Calculated properties

Formula, Space group, Case, Method, Remark, Smallest-magnitude principal value of the ²⁷Al hyperfine tensor [MHz], Intermediate-magnitude principal component of A(²⁷Al) [MHz], Largest-magnitude principal component of A(²⁷Al) [MHz]
aluminum nitride, -, "Sr atom occupying an Al lattice site, charge +2, spin 3/2, about Cs symmetry, nucleus: Al with 4 N at 1.85 to 1.92 Å, 1.92 Å from the atom with the most spin, mean of 2 alike", HSE06, the ground state is unsure; the isotropic part lacks core polarization, -8.26, -8.81, -9.01
alpha-Al2O3, R-3c, "Zn on Al's site next to Zn on Al's site, charge -1, spin 1/2, about C1 symmetry, nucleus: Al with 6 O at 1.86 to 1.97 Å, 1.86 Å from the atom with the most spin", HSE06, "HSE06, which gave the structure, may spread the hole too far; the isotropic part lacks core polarization", -11.6, -13.6, -13.8